K1 O3 Pd1 Pr1 [C2/m, #12]; r2SCAN; ⟨V_Bader⟩(K) 18.7 Å^3; ⟨V_Bader⟩(Pr) 17.2 Å^3; ⟨V_Bader⟩(Pd) 17.3 Å^3; ⟨V_Bader⟩(O) 13.9 Å^3
Ag2 Au1 Ge1 [F-43m, #216]; r2SCAN; ⟨V_Bader⟩(Ag) 16.6 Å^3; ⟨V_Bader⟩(Au) 20.5 Å^3; ⟨V_Bader⟩(Ge) 16.7 Å^3